crystal & space group & case & theory & remark & result \\
\hline
ordered Rb0.5Na0.5H & P4/mmm, #123 & - & SCAN & doubtful: it includes the strain energy of another functional's geometry & NaH–RbH mixing energy (Fm-3m endmembers as reference) 111.5 meV/atom \\
Hf2CSn MAX phase & - & neutral hafnium vacancy, 32-atom cell, from the pure elements & SevenNet-0 (machine-learned potential) & - & formation energy 3.7 eV \\
Cd3ZnS4 & P-42m & under -0.5% of biaxial strain in the (001) plane & r2SCAN meta-GGA & - & computed largest eigenvalue gap in the neighborhood of the Fermi level 1.726 eV; computed energy gap between occupied and unoccupied states 1.726 eV \\
ordered Si1.5Ge0.5C (100) surface & I-4m2, #119 & 6.5 Å film & DFT (PBEsol) & - & electron work function 4.5 eV \\
HfZr2Nb3N6 & Pm, #6 & neutral hydrogen in an interstitial position, 24-atom cell, from the pure elements & DFT (PBE) & doubtful: it includes the strain energy of another functional's geometry & formation energy 0.6 eV \\
Pt3Zn3Al2 & Pm, #6 & lead-on-aluminum substitution (12-fold site), 1 in 8 & DFT-LDA & doubtful: it includes the strain energy of another functional's geometry & substitution energy E_sub 2.9 eV \\
CdHgZn3S5 & R3m & - & PET-OMat-S (machine-learned potential) & - & wavenumber of the lowest-lying optical phonon at the Brillouin zone centre (negative if imaginary) 27.91 cm-1 \\
2H-molybdenum ditelluride & P6_3/mmc, #194 & 2D sheet, 1 layer & DFT (PBEsol) & - & m_e* 0.56 m₀ \\
Cd5HgS5Se & P31m, #157 & - & r2SCAN meta-GGA & - & unit cell dimension a 7.269 Å; lattice parameter c 6.832 Å \\
Zr6CN5 & P-3m1 & neutral Zr vacancy (site 3 of 3), 36-atom cell, from the pure elements & MACE-MPA-0 (machine-learned potential) & - & formation energy 3.0 eV \\
LiFeP (100) surface & P4/nmm, #129 & 9.1 Å film & rSCAN & doubtful & electron work function 4.4 eV \\
nickel disilicide & Fm-3m, #225 & neutral nickel antisite on the silicon site, 24-atom cell, Ni-rich & DFT (PBE) & - & formation energy -0.8 eV \\